Computed values

H₂S on clean Ru(0001), molecularly adsorbed at 0.99 per nm²; RPBE (remark: at best metastable, as a reacted form is lower in r2SCAN+rVV10); shortest interfacial S-Ru bond, adsorbate S to substrate Ru 2.35 Å
MeSH adsorbed on bare RuAl(110), coverage 1.00 per nm², intact; RPBE (remark: at best metastable, as a reacted form is lower in r2SCAN+rVV10); shortest interfacial S-Ru bond, adsorbate S to substrate Ru 2.35 Å